At the optB88-vdW level, neutral antisite Ti on the Mo sublattice (next to 8 Mo) in Ti<sub>2</sub>VMo<sub>5</sub> (I4/mmm) (32-atom cell) shows a DOS within ~0.4 eV of E<sub>F</sub> of 1.125 states/eV per atom.

According to HSE06, a neutral Cr vacancy (next to 4 Cr and 4 V) in VCr3 (Cmcm) (32-atom cell) has a DOS within ~0.4 eV of E<sub>F</sub> of 0.523 states/eV per atom.

At the MS-B86bl level, a neutral Ag vacancy in Au5Ag (P4/mmm) (24-atom cell) shows a DOS within ~0.4 eV of E<sub>F</sub> of 0.307 states/eV per atom.

According to LDA, Ag<sub>4</sub>Al<sub>7</sub> (P1) has a DOS within ~0.4 eV of E<sub>F</sub> of 0.312 states/eV per atom.

At the rev-vdW-DF2 level, an Ag dopant on a Ni site in VNiP (P-62m) (1 in 9) (remark: doubtful: the average over energy may be far from the value at the Fermi level itself, and can even change the other way) shows a DOS within ~0.4 eV of E<sub>F</sub> of 0.938 states/eV per atom.

At the r2SCAN level, Ti<sub>4</sub>Zn<sub>2</sub>Al<sub>3</sub>Ga<sub>3</sub> (Cm) shows a DOS within ~0.4 eV of E<sub>F</sub> of 0.428 states/eV per atom and an E<sub>mix</sub> (ref. Ti<sub>2</sub>ZnAl<sub>3</sub> and Ti<sub>2</sub>ZnGa<sub>3</sub>, both Cmmm) of -5.635 meV/atom.

At the r²SCAN+SOC level, La<sub>2</sub>Pt<sub>2</sub>Au (P4/mbm) shows a DOS within ~0.4 eV of E<sub>F</sub> of 0.542 states/eV per atom.

According to HSE06, Pt<sub>7</sub>PdGe<sub>3</sub>Si<sub>5</sub> (Pm) has a DOS within ~0.4 eV of E<sub>F</sub> of 0.211 states/eV per atom.

At the PBEsol level, Ba<sub>2</sub>LiAg<sub>3</sub>In<sub>3</sub>Ge (P-4m2) shows a DOS within ~0.4 eV of E<sub>F</sub> of 0.628 states/eV per atom.

At the PBEsol level, a neutral native Al interstitial in Ga<sub>7</sub>AlN<sub>6</sub>P<sub>2</sub> (P3m1) (48-atom cell) shows a DOS within ~0.4 eV of E<sub>F</sub> of 0.077 states/eV per atom.

At the r²SCAN+D3(BJ) level, a neutral vacant Pd site in Y<sub>7</sub>Pd<sub>2</sub>Se<sub>2</sub> (Imm2) (33-atom cell) shows a DOS within ~0.4 eV of E<sub>F</sub> of 0.876 states/eV per atom.

At the MS1 level, a neutral vacant Si site (next to 2 Ni and 1 Si) in Sr<sub>2</sub>NiSi<sub>3</sub> (Pmm2) (24-atom cell) shows a DOS within ~0.4 eV of E<sub>F</sub> of 0.378 states/eV per atom.

According to PBEsol, a neutral Sn vacancy in MgSc2Pd4Sn (R-3m) (32-atom cell) has a DOS within ~0.4 eV of E<sub>F</sub> of 0.524 states/eV per atom.

At the r²SCAN+SOC level, a neutral Pd vacancy (next to 5 Ga, 2 Ge and 6 Pd) in Pd4Ga3Ge (R3) (32-atom cell) shows a DOS within ~0.4 eV of E<sub>F</sub> of 0.226 states/eV per atom.

According to HSE12, SrHg<sub>3</sub> (P6<sub>3</sub>/mmc) has a DOS within ~0.4 eV of E<sub>F</sub> of 0.419 states/eV per atom.

According to r2SCAN, a Si dopant on an In site in CsCl-type RhIn (3.7% Si) has a DOS within ~0.4 eV of E<sub>F</sub> of 0.500 states/eV per atom.

According to PBEsol, BaSr2Mg (C2/m) has a DOS within ~0.4 eV of E<sub>F</sub> of 1.180 states/eV per atom.

According to HSE06, a W dopant on a Nb site in NbPd<sub>2</sub> (Immm) (20% W) has a DOS within ~0.4 eV of E<sub>F</sub> of 0.469 states/eV per atom.

At the HISS level, Ti<sub>2</sub>NbC<sub>2</sub>N (I4mm) shows a DOS within ~0.4 eV of E<sub>F</sub> of 0.251 states/eV per atom.

At the HSE06 level, a Co dopant on a Pd site (next to 2 Au and 10 Pd) in Pd<sub>7</sub>Au (Fm-3m) (3.57% Co) shows a DOS within ~0.4 eV of E<sub>F</sub> of 0.565 states/eV per atom, a spin polarization near E<sub>F</sub> of -67.71 %, a total magnetic moment per cell of 13.27 μB and a maximum local spin moment of 2.588 μB.

According to HISS, Hg substituting for In (next to 1 As and 5 Sb) in In7As3Sb4 (C2/m) (1 in 21) has a DOS within ~0.4 eV of E<sub>F</sub> of 0.385 states/eV per atom.

According to HSE06, a Hf dopant on a La site (next to 12 Ge) in La<sub>2</sub>IrGe<sub>3</sub> (P6/mmm) (1 in 8) has a DOS within ~0.4 eV of E<sub>F</sub> of 0.330 states/eV per atom.

According to HSE06, Li substituting for Pd in YPdZnGe2 (I-4m2) (1 in 5) has a DOS within ~0.4 eV of E<sub>F</sub> of 0.178 states/eV per atom.

According to PBEsol, a neutral vacant Pt site (site 2 of 3) in Ca<sub>2</sub>Pt<sub>4</sub>ZnSi<sub>3</sub> (P-4m2) (40-atom cell) has a DOS within ~0.4 eV of E<sub>F</sub> of 0.487 states/eV per atom.

According to LDA, Au<sub>2</sub>Ga<sub>2</sub>Sb (P6<sub>3</sub>/mmc) has a DOS within ~0.4 eV of E<sub>F</sub> of 0.363 states/eV per atom.

According to SCAN+rVV10, TiAl3-type TaPd<sub>3</sub> has a DOS within ~0.4 eV of E<sub>F</sub> of 0.358 states/eV per atom.

According to BEEF-vdW, La<sub>3</sub>Y<sub>5</sub>Ge<sub>3</sub>Se<sub>5</sub> (Cm) has a DOS within ~0.4 eV of E<sub>F</sub> of 0.315 states/eV per atom.

According to GFN1-xTB (tight binding), a neutral F interstitial in TiMoS2Se2 (P3m1) (24-atom cell) (remark: doubtful: it relaxed to a cell whose proportions differ from the given one's by over 8%) has a DOS within ~0.4 eV of E<sub>F</sub> of 0.601 states/eV per atom.

At the MVS level, LaMn<sub>2</sub>BSi<sub>2</sub> (P4/mmm) (remark: doubtful: the result may owe much to the strain of another method's geometry) shows a DOS within ~0.4 eV of E<sub>F</sub> of 0.427 states/eV per atom, a spin polarization near E<sub>F</sub> of -21.70 % and a maximum local spin moment of 2.716 μB.

At the PBEsol level, Zr<sub>3</sub>NiLiCuAl<sub>3</sub> (P-62c) shows a DOS within ~0.4 eV of E<sub>F</sub> of 0.638 states/eV per atom and an E<sub>mix</sub> (ref. Zr<sub>3</sub>NiCu<sub>2</sub>Al<sub>3</sub> and Zr<sub>3</sub>NiLi<sub>2</sub>Al<sub>3</sub>, both P-62m) of 6.871 meV/atom.

According to LDA, a neutral vacant Mn site in TiMnTe<sub>4</sub> (P-3m1) (24-atom cell) has a DOS within ~0.4 eV of E<sub>F</sub> of 0.658 states/eV per atom, a spin polarization near E<sub>F</sub> of 0.51 %, a total magnetic moment per cell of 6.842 μB and a maximum local spin moment of 2.733 μB.

At the PBEsol level, a Hf dopant on a Ca site in CaPd<sub>4</sub>Bi<sub>2</sub> (P4<sub>2</sub>/mnm) (1 in 4) shows a DOS within ~0.4 eV of E<sub>F</sub> of 0.513 states/eV per atom.